DFT results

Q: What does vdW-DF3-opt1 give for CaP4 (P21/c) (remark: doubtful: the gap is so narrow that the bands may be inverted)?
A: The m$_e$* is 0.76 m_0.

Task: estimate the rSCAN result for BeHgMgS$_3$ (Imm2, no. 44).
Answer: m$_e$* 0.24 m_0